{"formula": "Ge2OSr2Y2", "sg": "I4/mmm, tetragonal", "xc": "DFT (r2SCAN)", "ε_2^inter(3 eV)": 8.6, "ε_2^inter(5 eV)": 5.3}
{"formula": "MgPPt", "sg": "Pmc2_1, orthorhombic", "xc": "DFT (r2SCAN)", "ε_2^inter(0.5 eV)": 8.9, "ε_2^inter(0.75 eV)": 3.7, "ε_2^inter(1 eV)": 3.5, "ε_2^inter(1.25 eV)": 4.3, "ε_2^inter(1.5 eV)": 6.6, "ε_2^inter(2 eV)": 19}
{"formula": "B2C2Nd", "sg": "P4/mbm, tetragonal", "xc": "DFT (r2SCAN)", "ε_2^inter(3 eV)": 4.1, "ε_2^inter(5 eV)": 4.8}
{"formula": "Ga2Se4Yb", "sg": "Cccm, orthorhombic", "xc": "r2SCAN+rVV10", "ε_2^inter(3 eV)": 1.1, "ε_2^inter(5 eV)": 8.1}
{"formula": "Zn4InGa", "sg": "F-43m", "xc": "DFT (r2SCAN)", "ε_2^inter(0.5 eV)": 143, "ε_2^inter(0.75 eV)": 163, "ε_2^inter(1 eV)": 94, "ε_2^inter(1.25 eV)": 43, "ε_2^inter(1.5 eV)": 25, "ε_2^inter(2 eV)": 13}
{"formula": "Au3InPd3", "sg": "R-3m, rhombohedral", "xc": "DFT (r2SCAN)", "ε_2^inter(0.5 eV)": 50, "ε_2^inter(0.75 eV)": 61, "ε_2^inter(1 eV)": 50, "ε_2^inter(1.25 eV)": 30, "ε_2^inter(1.5 eV)": 22, "ε_2^inter(2 eV)": 16}
{"formula": "Ga3Rh", "sg": "Cmcm, orthorhombic", "xc": "DFT (r2SCAN)", "ε_2^inter(3 eV)": 22, "ε_2^inter(5 eV)": 13}
{"formula": "SrCaCu", "sg": "Cmcm", "xc": "DFT (r2SCAN)", "ε_2^inter(0.5 eV)": 68, "ε_2^inter(0.75 eV)": 31, "ε_2^inter(1 eV)": 21, "ε_2^inter(1.25 eV)": 15, "ε_2^inter(1.5 eV)": 12, "ε_2^inter(2 eV)": 6.5}
{"formula": "B2Ni4Ta", "sg": "Cmmm, orthorhombic", "xc": "DFT (r2SCAN)", "ε_2^inter(3 eV)": 13, "ε_2^inter(5 eV)": 7.2}
{"formula": "Pd6TeZr", "sg": "P4/mmm, tetragonal", "xc": "DFT (r2SCAN)", "ε_2^inter(0.5 eV)": 61, "ε_2^inter(0.75 eV)": 31, "ε_2^inter(1 eV)": 25, "ε_2^inter(1.25 eV)": 23, "ε_2^inter(1.5 eV)": 17, "ε_2^inter(2 eV)": 24}
{"formula": "Pt2Si2SrZn", "sg": "P-3m1, trigonal", "xc": "DFT (r2SCAN)", "ε_2^inter(3 eV)": 9.3, "ε_2^inter(5 eV)": 5.8}
{"formula": "GaLaRu", "sg": "Pnma, orthorhombic", "xc": "DFT (r2SCAN)", "ε_2^inter(0.5 eV)": 57, "ε_2^inter(0.75 eV)": 49, "ε_2^inter(1 eV)": 49, "ε_2^inter(1.25 eV)": 45, "ε_2^inter(1.5 eV)": 36, "ε_2^inter(2 eV)": 24}
{"formula": "Ca3Ni3Al", "sg": "Cmcm", "xc": "DFT (r2SCAN)", "ε_2^inter(0.5 eV)": 79, "ε_2^inter(0.75 eV)": 40, "ε_2^inter(1 eV)": 24, "ε_2^inter(1.25 eV)": 20, "ε_2^inter(1.5 eV)": 17, "ε_2^inter(2 eV)": 13}
{"formula": "SbSc5Te4", "sg": "Immm, orthorhombic", "xc": "r2SCAN+rVV10", "ε_2^inter(3 eV)": 7.1, "ε_2^inter(5 eV)": 8.3}
{"formula": "Sr2RhGa", "sg": "R3m", "xc": "r2SCAN+rVV10", "ε_2^inter(3 eV)": 5.3, "ε_2^inter(5 eV)": 1.8}
{"formula": "Au4Ba3Sn4", "sg": "Immm, orthorhombic", "xc": "DFT (r2SCAN)", "ε_2^inter(3 eV)": 7.3, "ε_2^inter(5 eV)": 6.2}